Calculated properties

compound  symmetry  system  functional  remark  result
Al2As3Ga6Sb5  Pm, #6  neutral antisite antimony on the aluminum sublattice (Sb_Al) (next to 3 As and 1 Sb), 32-atom supercell, elemental reference states  LDA  doubtful: it includes the strain energy of another functional's geometry  formation energy 1.96 eV
Ga2Mn5Zn  I4/mmm, #139  -  r2SCAN  doubtful; without LO-TO splitting  highest zone-center phonon frequency 258 cm-1